DFT results

Formula	Space group	System	Functional	Result
HfNb2Al	P4/mmm	-	WC	density of states within about 0.2 eV of the Fermi energy 0.961 states/eV per atom; average v_F 3.128 10⁵ m/s
α-elemental tin	#227	biaxially strained by -2.4% in the (001) plane	r²SCAN+rVV10	density of states within about 0.2 eV of the Fermi energy 0.028 states/eV per atom; elastic strain energy 9.631 meV atom⁻¹; ⟨σ_∥⟩ (tension positive) -1.833 GPa
Mg3Ga	Pm-3m	-	r²SCAN+rVV10	density of states within about 0.2 eV of the Fermi energy 0.362 states/eV per atom; average v_F 10.43 10⁵ m/s; directionally averaged bare plasma frequency 7.860 eV; ⟨ρλ⟩ (orientational average) 9.195 10⁻¹⁶ Ω m²
ZrZnPb2	P4/mmm	at 1.5 GPa	HSE12s+SOC	density of states within about 0.2 eV of the Fermi energy 0.525 states/eV per atom
intermetallic CaAuAl	#189	-	r2SCAN meta-GGA	density of states within about 0.2 eV of the Fermi energy 0.537 states/eV per atom
Cs2RhClBr5	I4mm	-	AM05	density of states within about 0.2 eV of the Fermi energy 0.964 states/eV per atom; degree of spin polarisation around E_F -63.15 %; maximum local spin moment 0.567 μB
intermetallic MgLaZn2In	#119	-	DFT (PBEsol)	density of states within about 0.2 eV of the Fermi energy 0.607 states/eV per atom; Voigt–Reuss–Hill shear modulus 38.95 GPa; modulus of elasticity (Hill average) 97.28 GPa; elastic constant C11 111.9 GPa; elastic constant C12 30.42 GPa; elastic constant C13 48.99 GPa
Ta5Cr	C2/m	-2% uniaxial strain along [001]	r²SCAN+rVV10	density of states within about 0.2 eV of the Fermi energy 1.148 states/eV per atom; elastic strain energy 4.111 meV atom⁻¹; uniaxial tensile stress (negative in compression) -3.830 GPa
A15 trichromium silicide	-	biaxially strained by -2.4% in the (001) plane	DFT (PBEsol)	density of states within about 0.2 eV of the Fermi energy 0.633 states/eV per atom; elastic strain energy 24.93 meV atom⁻¹; ⟨σ_∥⟩ (tension positive) -15.69 GPa
Al2Ga3N4As	#8	-	r2SCAN meta-GGA	density of states within about 0.2 eV of the Fermi energy 0.026 states/eV per atom
intermetallic MgRh2In	#225	-	DFT (PBEsol)	density of states within about 0.2 eV of the Fermi energy 0.333 states/eV per atom; average v_F 6.887 10⁵ m/s
La2ZnGe (lanthanum zinc germanide)	#225	-	r2SCAN meta-GGA	density of states within about 0.2 eV of the Fermi energy 0.649 states/eV per atom; average v_F 3.881 10⁵ m/s; directionally averaged bare plasma frequency 3.854 eV; ⟨ρλ⟩ (orientational average) 19.34 10⁻¹⁶ Ω m²